Task: estimate the result of a mean-field microkinetic model on r²SCAN+rVV10//rev-vdW-DF2 (worse than guessing on published processes) for thermal ALD of W on W(110) using WCl5 and CH3CH(CH3)OH (doses: 10 Pa for 2 s then 100 Pa for 10 s, with 5 s purges) (remark: this model missed its lab check; no growth of W, with solid WCl3 favoured; that may be false, as this functional puts deposition too far uphill).
Answer: net W growth per cycle (200 °C) 0.00 atoms/nm²